Computed values

Q: What does r2SCAN+rVV10 give for GaScSeTe2 (space group R-3m)?
A: The density is 5.552 g/cm³, the mean distance to the nearest neighbour is 2.766 Å, the lattice constant a is 3.959 Å, the lattice constant c is 59.34 Å and the mean distance from the Ga site to its 6 nearest neighbours is 2.794 Å.

Task: estimate the r2SCAN+rVV10 result for Cu2MgSrZn2 (space group P-3m1).
Answer: energy of formation -0.16 eV per atom